Simulation summary

r2SCAN+rVV10 gives Cs2RbO (space group C2/m) a number of electrons in occupied 5p states per Cs atom of 5.9, a centre of gravity of the occupied Cs 5p states with respect to the Fermi energy of -10.21 eV, a number of electrons in occupied 4p states per Rb atom of 5.9, a centre of gravity of the occupied Rb 4p states with respect to the Fermi energy of -12.73 eV, a number of electrons in occupied 2p states per O atom of 5.4 and a centre of gravity of the occupied O 2p states with respect to the Fermi energy of -1.83 eV.